DFT results

MgPdSn (Pnma, no. 62) by DFT-r2SCAN => middle principal plasma frequency normalised by the highest 0.76, flat-surface solar absorptance 40 %, T_vis (daylight, 10 nm thick film) 21 %, −ε_1/ε_2 at 633 nm 0.00, optical reflectance for 633 nm light 56 %, ΔR between polarizations at 633 nm 14 points
Ta2NbRh (Fm-3m, no. 225) by DFT-r2SCAN => middle principal plasma frequency normalised by the highest 1, flat-surface solar absorptance 33 %, T_vis (daylight, 10 nm thick film) 8 %, −ε_1/ε_2 at 633 nm 0.00, optical reflectance for 633 nm light 66 %, ΔR between polarizations at 633 nm 0 points
Ti4CN3 (R-3m, no. 166) by DFT-r2SCAN => middle principal plasma frequency normalised by the highest 1, flat-surface solar absorptance 36 %, T_vis (daylight, 10 nm thick film) 61 %, −ε_1/ε_2 at 532 nm 0.00, optical reflectance for 532 nm light 26 %, ΔR between polarizations at 532 nm 1 points
PrYTe2 (R-3m, no. 166) by r2SCAN+rVV10 => middle principal plasma frequency normalised by the highest 1, flat-surface solar absorptance 42 %, −ε_1/ε_2 at 800 nm 2.58, optical reflectance for 800 nm light 79 %, ΔR between polarizations at 800 nm 0 points
Mg2Hg (P4/nmm, no. 129) by DFT-r2SCAN => middle principal plasma frequency normalised by the highest 1, flat-surface solar absorptance 19 %, T_vis (daylight, 10 nm thick film) 21 %, −ε_1/ε_2 at 300 nm 2.17, optical reflectance for 300 nm light 76 %, ΔR between polarizations at 300 nm 5 points
GeTa2SbS4 (P-3m1) by DFT-r2SCAN => middle principal plasma frequency normalised by the highest 1, flat-surface solar absorptance 48 %, T_vis (daylight, 10 nm thick film) 42 %, −ε_1/ε_2 at 633 nm 0.00, optical reflectance for 633 nm light 50 %, ΔR between polarizations at 633 nm 16 points
AgCuZnAlSe4 (P3m1) by r2SCAN+rVV10 => middle principal plasma frequency normalised by the highest 1, flat-surface solar absorptance 74 %, T_vis (daylight, 10 nm thick film) 72 %, −ε_1/ε_2 at 1064 nm 0.00, optical reflectance for 1064 nm light 22 %, ΔR between polarizations at 1064 nm 13 points
Ti5O4N3 (C2/m, no. 12) by DFT-r2SCAN => middle principal plasma frequency normalised by the highest 0.64, flat-surface solar absorptance 54 %, T_vis (daylight, 200 nm thick film) 2 %, −ε_1/ε_2 at 555 nm 0.00, optical reflectance for 555 nm light 17 %, ΔR between polarizations at 555 nm 24 points
Mg3In3Ge2 (P63/mcm, no. 193) by DFT-r2SCAN => middle principal plasma frequency normalised by the highest 0.64, flat-surface solar absorptance 17 %, T_vis (daylight, 10 nm thick film) 12 %, −ε_1/ε_2 at 532 nm 1.70, optical reflectance for 532 nm light 84 %, ΔR between polarizations at 532 nm 9 points
Th2SCl2 (R-3m) by r2SCAN+rVV10 => middle principal plasma frequency normalised by the highest 1, flat-surface solar absorptance 48 %, T_vis (daylight, 10 nm thick film) 54 %, −ε_1/ε_2 at 633 nm 0.02, optical reflectance for 633 nm light 49 %, ΔR between polarizations at 633 nm 4 points
Ga3Al (P42/mnm) by DFT-r2SCAN => middle principal plasma frequency normalised by the highest 1, flat-surface solar absorptance 22 %, T_vis (daylight, 10 nm thick film) 10 %, −ε_1/ε_2 at 532 nm 1.02, optical reflectance for 532 nm light 78 %, ΔR between polarizations at 532 nm 10 points
BaZr2N3 (P-3m1, no. 164) by DFT-r2SCAN => middle principal plasma frequency normalised by the highest 1, flat-surface solar absorptance 58 %, T_vis (daylight, 10 nm thick film) 83 %, −ε_1/ε_2 at 633 nm 0.00, optical reflectance for 633 nm light 9 %, ΔR between polarizations at 633 nm 9 points
Ir4Si5 (P21/m) by DFT-r2SCAN => middle principal plasma frequency normalised by the highest 0.53, flat-surface solar absorptance 59 %, T_vis (daylight, 10 nm thick film) 33 %, −ε_1/ε_2 at 633 nm 0.00, optical reflectance for 633 nm light 38 %, ΔR between polarizations at 633 nm 10 points
LiCd2 (P6222, no. 180) by DFT-r2SCAN => middle principal plasma frequency normalised by the highest 0.88, flat-surface solar absorptance 17 %, T_vis (daylight, 10 nm thick film) 22 %, −ε_1/ε_2 at 300 nm 2.43, optical reflectance for 300 nm light 77 %, ΔR between polarizations at 300 nm 6 points
Dy4MgRu (F-43m) by DFT-r2SCAN => middle principal plasma frequency normalised by the highest 1, flat-surface solar absorptance 40 %, T_vis (daylight, 10 nm thick film) 20 %, −ε_1/ε_2 at 633 nm 0.00, optical reflectance for 633 nm light 54 %, ΔR between polarizations at 633 nm 0 points
LaMgCo (Cmcm, no. 63) by DFT-r2SCAN => middle principal plasma frequency normalised by the highest 0.99, flat-surface solar absorptance 37 %, T_vis (daylight, 200 nm thick film) 0.00 %, −ε_1/ε_2 at 555 nm 0.50, optical reflectance for 555 nm light 65 %, ΔR between polarizations at 555 nm 2 points
MgTi4O3 (R-3m, no. 166) by DFT-r2SCAN => middle principal plasma frequency normalised by the highest 1, flat-surface solar absorptance 54 %, T_vis (daylight, 10 nm thick film) 31 %, −ε_1/ε_2 at 633 nm 0.00, optical reflectance for 633 nm light 49 %, ΔR between polarizations at 633 nm 5 points
NiF3 (Fd-3m) by DFT-r2SCAN (remark: only rough, in a semimetal) => middle principal plasma frequency normalised by the highest 1
SrGeSi4 (P-3m1, no. 164) by DFT-r2SCAN (remark: only rough, in a semimetal) => middle principal plasma frequency normalised by the highest 1
SrMg2Pd2 (I4/mmm, no. 139) by DFT-r2SCAN => middle principal plasma frequency normalised by the highest 0.89, flat-surface solar absorptance 32 %, T_vis (daylight, 10 nm thick film) 40 %, −ε_1/ε_2 at 633 nm 1.04, optical reflectance for 633 nm light 70 %, ΔR between polarizations at 633 nm 4 points
Ni2Ir (Cmcm, no. 63) by DFT-r2SCAN => middle principal plasma frequency normalised by the highest 0.79, flat-surface solar absorptance 29 %, T_vis (daylight, 10 nm thick film) 12 %, −ε_1/ε_2 at 633 nm 0.38, optical reflectance for 633 nm light 69 %, ΔR between polarizations at 633 nm 3 points
La8GeSb5 (I-4, no. 82) by r2SCAN+rVV10 => middle principal plasma frequency normalised by the highest 1, flat-surface solar absorptance 58 %, T_vis (daylight, 10 nm thick film) 43 %, −ε_1/ε_2 at 633 nm 0.00, optical reflectance for 633 nm light 31 %, ΔR between polarizations at 633 nm 2 points
Cu5Al9TiS20 (C2/m) by DFT-r2SCAN => middle principal plasma frequency normalised by the highest 0.97, flat-surface solar absorptance 72 %, T_vis (daylight, 200 nm thick film) 10 %, −ε_1/ε_2 at 555 nm 0.00, optical reflectance for 555 nm light 12 %, ΔR between polarizations at 555 nm 2 points
HgHf3Te6 (R3m) by r2SCAN+rVV10 (remark: only rough, in a semimetal) => middle principal plasma frequency normalised by the highest 1
Ti5SiSb2 (I4/mcm) by DFT-r2SCAN => middle principal plasma frequency normalised by the highest 0.58, flat-surface solar absorptance 47 %, T_vis (daylight, 10 nm thick film) 31 %, −ε_1/ε_2 at 532 nm 0.00, optical reflectance for 532 nm light 43 %, ΔR between polarizations at 532 nm 6 points
Ru7IrO16 (Immm, no. 71) by DFT-r2SCAN => middle principal plasma frequency normalised by the highest 1, flat-surface solar absorptance 57 %, T_vis (daylight, 10 nm thick film) 59 %, −ε_1/ε_2 at 633 nm 0.18, optical reflectance for 633 nm light 45 %, ΔR between polarizations at 633 nm 10 points
ScZrN (P-6m2, no. 187) by r2SCAN+rVV10 => middle principal plasma frequency normalised by the highest 1, flat-surface solar absorptance 47 %, T_vis (daylight, 10 nm thick film) 28 %, −ε_1/ε_2 at 633 nm 0.00, optical reflectance for 633 nm light 50 %, ΔR between polarizations at 633 nm 9 points
Ta2Zn3Al14Ge (P4/nmm, no. 129) by DFT-r2SCAN => middle principal plasma frequency normalised by the highest 1, flat-surface solar absorptance 22 %, T_vis (daylight, 10 nm thick film) 13 %, −ε_1/ε_2 at 633 nm 0.78, optical reflectance for 633 nm light 75 %, ΔR between polarizations at 633 nm 10 points
TaSe2 (tantalum diselenide) (R-3m, no. 166) by DFT-r2SCAN => middle principal plasma frequency normalised by the highest 1, flat-surface solar absorptance 54 %, T_vis (daylight, 10 nm thick film) 71 %, −ε_1/ε_2 at 633 nm 0.14, optical reflectance for 633 nm light 49 %, ΔR between polarizations at 633 nm 36 points
Sc4SbSeBr4 (P-3m1) by DFT-r2SCAN => middle principal plasma frequency normalised by the highest 1, flat-surface solar absorptance 64 %, T_vis (daylight, 200 nm thick film) 1 %, −ε_1/ε_2 at 555 nm 0.00, optical reflectance for 555 nm light 21 %, ΔR between polarizations at 555 nm 22 points
Cu3Ga (Pm-3m, no. 221) by DFT-r2SCAN => middle principal plasma frequency normalised by the highest 1, flat-surface solar absorptance 21 %, T_vis (daylight, 10 nm thick film) 29 %, −ε_1/ε_2 at 633 nm 0.74, optical reflectance for 633 nm light 65 %, ΔR between polarizations at 633 nm 0 points
Mg2PdAgGeSb (P21/m, no. 11) by r2SCAN+rVV10 => middle principal plasma frequency normalised by the highest 0.74, flat-surface solar absorptance 45 %, T_vis (daylight, 10 nm thick film) 27 %, −ε_1/ε_2 at 633 nm 0.00, optical reflectance for 633 nm light 45 %, ΔR between polarizations at 633 nm 21 points